Computed values

Compound	Space group	System	Method	Remark	Activation energy of diffusion at a fixed vacancy concentration [eV]
Mo<sub>2</sub>C	Pbcn	vacancy-assisted iron migration, substituting for Mo, with an Mo vacancy partner, cell setting a < c < b	PBEsol on r²SCAN geometries	the same calculation in r2SCAN missed its lab check	2.33
RuTi	Pm-3m	Hf migration by the vacancy mechanism, on Ti's site, paired with a vacancy of Ti	DFT (r2SCAN)	this method missed its lab check	2.67
VN	P-6m2	vacancy-assisted rhodium migration, on the V sublattice, in a pair with one V vacancy	RPBE on r²SCAN geometries	the same calculation in r2SCAN missed its lab check	2.12
MoC	P-6m2	vacancy-assisted manganese migration, substitutional on the Mo site, paired with V_Mo	PBEsol on r²SCAN geometries	the same calculation in r2SCAN missed its lab check	3.20